First-principles data

Q: What does r2SCAN+rVV10 give for wurtzite GaN with 16.7% Ca and 16.7% Zr on the cation sublattice ((0001) film at +2% biaxial strain, one quasi-random Ga32Ca8Zr8N48 cell) (remark: not checked against measurements)?
A: The kt2 (electromechanical coupling) is 13.1 %.

Q: What does PBEsol give for wurtzite Zn0.67Mg0.33O doped with In (4.17% of cation sites), charge-compensated by cation vacancies (2.08% of cation sites) (stress-free, one quasi-random Zn29Mg16In2O48 cell) (remark: not checked against measurements; functionals disagree widely)?
A: The kt2 (electromechanical coupling) is 18.9 %.

Task: estimate the PBEsol result for wurtzite GaN with 8.33% Zn and 8.33% Zr on the cation sublattice ((0001) film at +2% biaxial strain, one quasi-random Ga40Zn4Zr4N48 cell) (remark: not checked against measurements).
Answer: kt2 (electromechanical coupling) 5.7 %